Calculated properties

r2SCAN gives Y3AgIn5 in P-62m an interband ε2 (0.5 eV) of 41, an interband ε2 (0.75 eV) of 33, an interband ε2 (1 eV) of 26, an interband ε2 (1.25 eV) of 30, an interband ε2 (1.5 eV) of 30 and an interband ε2 (2 eV) of 20.